Task: estimate the GGA-PBEsol result for MgCu2Ga [P4/mmm].
Answer: volume 13.9 Å³/atom

Task: estimate the optB86b-vdW result for Na2LaScSeS3 [Pm].
Answer: volume 23.2 Å³/atom

Q: What does PET-MAD-S 1.6 (machine-learned potential) give for Ca3SnPb2Se6 [C2/m]?
A: The volume is 27.6 Å³/atom.

Task: estimate the PET-OMAD-S+D3(BJ) (machine-learned potential) result for Au2ZnSiS4 [Pmn2_1] (under biaxial strain of -3.6% in the (001) plane) (remark: doubtful: it relaxed to a cell whose proportions differ from the given one's by over 8%).
Answer: volume 18.6 Å³/atom

Q: What does LDA give for Sc2GeTe [P6_3/mmc]?
A: The volume is 21.7 Å³/atom.

Q: What does OFR2 give for KSeO2F [P2_1/m]?
A: The volume is 17.7 Å³/atom.

Task: estimate the revM06 result for NaAlTe2 [I-42d] (remark: doubtful: it relaxed to a cell whose proportions differ from the given one's by over 8%).
Answer: volume 32.9 Å³/atom

Q: What does r²SCAN give for Pb6SSe5 [C2/m]?
A: The volume is 29.0 Å³/atom.